Computed values

[r2SCAN] SrPd2In [R-3m], (10-10)-oriented surface, 8.0 Å thick film: work function φ = 3.24 eV
[LDA] LaPt4CuGa2 [R-3m], Zn substituting for Ga, 1 in 8 (remark: doubtful: it includes the strain energy of another functional's geometry): substitutional energy = 0.57 eV
[r2SCAN] CdHgSeTe [Pmc2_1]: volume = 32.2 Å³/atom
[r2SCAN] Yb4Os7Ge6 [Im-3m] (remark: doubtful): density of states N(E) averaged over approximately EF ± 0.4 eV = 1.666 states/eV per atom
[SevenNet-l3i5 (machine-learned potential)] Ag3AuO6 [P1]: ΔEf = 0.03 eV/atom
[r2SCAN+rVV10] HfZrS4 [C2/m], nanosheet, 2L: VBM depth below vacuum = 6.74 eV
[HSE06] Cd3SSeTe [Cc], (010)-oriented surface, 11.3 Å thick film: VBM depth below vacuum = 6.07 eV
[PBEsol] Pd5Sn [R32], neutral hydrogen interstitial (H_i), supercell of 24 atoms, under tin-rich conditions: E_f = -0.18 eV